Computed values

Within PBE, FeNi₂Pt [#187] (+2.4% uniaxial strain along [1-100], other dimensions held) is found to have a density of states within about 0.2 eV of the Fermi level of 1.131 states/eV per atom, a mean Fermi velocity of 2.797 10⁵ m/s, a spin polarisation near the Fermi level of -67.34 %, a largest spin moment on one atom of 2.755 μB, an energy relative to the unstrained cell of 6.746 meV/atom and a uniaxial stress, positive in tension of 7.562 GPa.

Within HSE06@PBE, a two-dimensional structure of S₃SeW₂ (+1.5% uniaxial strain along a shortest lattice vector) (remark: doubtful) is found to have an electron affinity of 3.1 eV.